HSE06 predicts that Cd on Al's site in wurtzite AlN (P63mc) (in its lowest form at each charge) (remark: not checked against measurements) has a relaxation volume (charge +1, Fermi level at the valence band top) of 10.2 Å³, a relaxation volume (charge +1, Fermi level at the conduction band bottom) of 17.2 Å³, a slope of the formation energy with tensile biaxial strain in the (001) plane (charge +1, Fermi level at the valence band top) of -124 meV/%, a slope of the formation energy with tensile strain under uniaxial stress along [100] (charge +1, Fermi level at the valence band top, minimum over orientations) of -83 meV/% and a slope of the formation energy with tensile strain under uniaxial stress along [100] (charge +1, Fermi level at the valence band top, maximum over orientations) of -24 meV/%.
r2SCAN+rVV10 gives AlN (wurtzite), Mg content 16.7% and Si content 16.7% of cation sites (fully relaxed, single Al₃₂Mg₈Si₈N₄₈ SQS) a mean Born effective charge of Al (perpendicular to c) of 2.55 e, a mean Born effective charge of Al (along c) of 2.70 e, a mean Born effective charge of Mg (perpendicular to c) of 1.83 e, a mean Born effective charge of Mg (along c) of 1.97 e, a mean Born effective charge of Si (perpendicular to c) of 3.09 e and a mean Born effective charge of Si (along c) of 3.17 e.
r2SCAN predicts that Lu+Nb co-substituted HfO₂ with the tetragonal P42/nmc structure (cation-site fractions: 12.5% Lu, 12.5% Nb) (fully relaxed, single Hf₂₄Lu₄Nb₄O₆₄ SQS) (remark: not checked against measurements; the tetragonal cell is distorted, and is tetragonal only on average) has a mean optical permittivity of 4.81.
LC-ωPBE-D3(BJ)/SMD//B3LYP-D4 predicts that Ga–As bond cleavage in Ga(OH)₂(H₂O)-AsH₂ (a cluster model of GaAs) by OH⁻ in aqueous solution (no further explicit waters, etchant at 1 mol/L, hydrolysis) (remark: this method missed its lab check; includes the metal's uptake of water; the metal may hold too few waters; with so few waters the separated reactants lie too high, so the etchant seems too reactive) has a Gibbs energy of the reactant complex relative to the separated reactants (25 °C) of -88.0 kJ/mol, a Gibbs energy of the first transition state relative to the separated reactants (Ga-O forms and Ga-As breaks, 25 °C) of 5.6 kJ/mol, a Gibbs energy of the intermediate relative to the separated reactants (with the bond broken and no new group other than water on the metal, 25 °C) of -16.9 kJ/mol and a Gibbs energy of the product complex relative to the separated reactants (25 °C) of -92.4 kJ/mol.
PBEsol ΔSCF on r2SCAN+rVV10 geometries predicts that a surface O atom (bonded to 4 Al; 3.5 Å below the surface's top heavy atom; one of 10 alike) of fluorinated α-Al2O3(1-102), with 8.2 terminal F and 8.2 bridging F per nm² (remark: its lab check passed, but had no case like this; the surface is metastable, as it has a lower form) has a core-level O 1s binding energy (from the vacuum level, calibrated to one measured line) of 540.85 eV and a core-level O 1s binding-energy shift (relative to the substrate's own line) of -0.13 eV.
ωB97M-V/SMD//B3LYP-D4 gives HCl-induced splitting of GaCl₂(H₂O)-AsH₂ (GaAs model cluster) at its Ga–As bond under aqueous conditions (3 more waters included explicitly, 1 mol dm⁻³ etchant with its components already associated, metal first takes up the new ligand) (remark: this method missed its lab check; includes the metal's uptake of water; the metal may hold too few waters) a Gibbs energy of the reactant complex relative to the separated reactants (25 °C) of 6.2 kJ/mol, a Gibbs energy of the first transition state relative to the separated reactants (Ga-Cl forms, 25 °C) of 42.4 kJ/mol, a Gibbs energy of the first intermediate relative to the separated reactants (with the bond whole and a new group other than water on the metal, 25 °C) of -16.3 kJ/mol, a Gibbs energy of the second transition state relative to the separated reactants (H transfer, 25 °C) of 32.9 kJ/mol, a Gibbs energy of the second intermediate relative to the separated reactants (with the bond whole and a new group other than water on the metal, 25 °C) of -1.3 kJ/mol and a Gibbs energy of the product complex relative to the separated reactants (25 °C) of -25.5 kJ/mol.
PBEsol at r2SCAN's lattice predicts that the C(Si)–Mg(Si) center in 4H-SiC (4H polytype, charge 0, C1 but nearly Cs symmetry, local vibrational mode: the highest of 4, mainly a stretch of C-C) (remark: the ground state's spin is unsure) has a harmonic wavenumber of 1219 cm-1.
transition-state theory on r2SCAN-D4//PBE0-D3(BJ) gives the gas-phase reaction SiF3(NiPr2) → SiHF3 + iPrN=CMe2 (remark: not checked against measurements) a log10 of the high-pressure rate constant in s⁻¹ (200 °C) of -15.7, a log10 of the high-pressure rate constant in s⁻¹ (300 °C) of -10.6 and a log10 of the high-pressure rate constant in s⁻¹ (400 °C) of -7.1.
scalar-relativistic r2SCAN gives a neutral H atom interacting with a neutral Te atom in vacuum (lowest-lying state found, central collision (b = 0), energy in the centre-of-mass frame) (remark: not checked against measurements) a distance of closest approach (at 1 eV) of 1.193 Å, a distance of closest approach (at 3 eV) of 1.123 Å, a distance of closest approach (at 10 eV) of 0.977 Å, a distance of closest approach (at 30 eV) of 0.781 Å, a distance of closest approach (at 100 eV) of 0.540 Å and a distance of closest approach (at 300 eV) of 0.3594 Å.
r2SCAN gives an O atom (bonded to 2 In, 1 Ga and 1 Zn; 3.01 Å from the defect) at interstitial H (charge -1; as a hydroxyl; nearest metals Zn at 2.3 Å, Ga at 2.4 Å, Zn at 2.6 Å, Ga at 2.7 Å and Zn at 2.7 Å) in amorphous InGaZnO4 (remark: such values missed their lab check; a learned potential made the glass; the structure isn't a minimum in HSE06; it may ionize in a larger cell; metals trap two of the electrons, and in HSE06 such forms are almost never as stable as charge +1; includes a lasting rearrangement of the glass; the sign means little, as η is near 1) a quadrupole coupling C_Q of ¹⁷O of 1.62 MHz and a field-gradient asymmetry η of 0.97.
HSE06 (relaxed in HSE06) gives F on O's site in amorphous In-Zn oxide (In:Zn = 1:2) (at an O site originally bonded to Zn at 2.02 Å, Zn at 2.04 Å, In at 2.09 Å, In at 2.16 Å) (remark: a learned potential made the glass; not checked against measurements; one site in one model) a reaction energy of filling the O vacancy (negative if favourable) (from ½F2, charge 0 when empty and +1 when filled, Fermi level at the conduction band minimum) of -4.56 eV and a reaction energy of filling the O vacancy (negative if favourable) (from ½F2, charge +2 when empty and +1 when filled, Fermi level at the conduction band minimum) of -4.12 eV.
rev-vdW-DF2 with HSE06 band edges gives interstitial B in B-Nb2O5 (C2/c) (with the pure elements as reservoirs) (remark: a lower state may be missing; not checked against measurements) a formation energy with Fermi level in mid gap of -4.29 eV and a most stable charge with Fermi level in mid gap of 3 e.